Cr3Pt5 (Cmmm) / HSE06 / density of states within about 0.4 eV of the Fermi level 0.518 states/eV per atom / spin polarisation near the Fermi level 51.44 % / largest spin moment on one atom 3.497 μB
aluminum diboride (#191) / HSE06 / density of states within about 0.4 eV of the Fermi level 0.108 states/eV per atom
vanadium niobium oxide (VNbO4) (#51), neutral hydrogen interstitial (H_i), 24-atom cell / r2SCAN / density of states within about 0.4 eV of the Fermi level 0.267 states/eV per atom / spin polarisation near the Fermi level 62.16 % / net spin moment of the cell 6.149 μB / largest spin moment on one atom 1.203 μB
tantalum tungsten carbide (Ta2W3C5) (#187), neutral carbon vacancy defect (Vac_C) (next to 6 Ta), 40-atom cell / PBEsol / density of states within about 0.4 eV of the Fermi level 0.358 states/eV per atom
intermetallic ScNi4Ga (#216), neutral gallium vacancy defect (Vac_Ga), 24-atom cell / r2SCAN / density of states within about 0.4 eV of the Fermi level 0.752 states/eV per atom
La3SnO2 (I4/mmm), N substituting for O, 1 in 10 / HSE06 / density of states within about 0.4 eV of the Fermi level 0.257 states/eV per atom
palladium zirconium molybdenum selenide (PdZrMoSe6) (#8), neutral selenium vacancy defect (Vac_Se) (site 1 of 6), 27-atom cell / rVV10 / density of states within about 0.4 eV of the Fermi level 0.344 states/eV per atom
TiNb7 (I4/mmm), W substituting for Nb (site 1 of 3), 1 in 28 / HSE06 / density of states within about 0.4 eV of the Fermi level 1.208 states/eV per atom
palladium fluoride (Pd2F5) (#2), chlorine substitutional on fluorine (Cl_F) (site 2 of 3), 1 in 20 / PBEsol / density of states within about 0.4 eV of the Fermi level 0.495 states/eV per atom
intermetallic NbAu2 (#191) / vdW-DF-C09 / density of states within about 0.4 eV of the Fermi level 0.382 states/eV per atom
intermetallic Pt3NiAl4 (#123), copper substitutional on platinum (Cu_Pt) (14-fold site), 1 in 12 / HSE06 / density of states within about 0.4 eV of the Fermi level 0.261 states/eV per atom
intermetallic Pu2Zn3Pd (#166) / PBEsol (remark: not the ground state) / density of states within about 0.4 eV of the Fermi level 1.964 states/eV per atom / spin polarisation near the Fermi level 65.56 % / largest spin moment on one atom 5.052 μB / energy of mixing from PuZn2 and PuPd2 in the Fd-3m structure -24.76 meV/atom
potassium strontium niobium oxide (KSr2Nb3O9) (#164), barium substitutional on strontium (Ba_Sr), 1 in 4 / r2SCAN / density of states within about 0.4 eV of the Fermi level 0.208 states/eV per atom
Ba2SrIn (P4/mmm) / r2SCAN / density of states within about 0.4 eV of the Fermi level 0.985 states/eV per atom
Au4AlP10 (R3m), neutral Au vacancy (4-fold site), 30-atom cell / rMS-RPBEl / density of states within about 0.4 eV of the Fermi level 0.237 states/eV per atom
intermetallic TaRh2 (#62) / PBEsol (remark: doubtful: it relaxed to a cell whose proportions differ from the given one's by over 8%) / density of states within about 0.4 eV of the Fermi level 0.613 states/eV per atom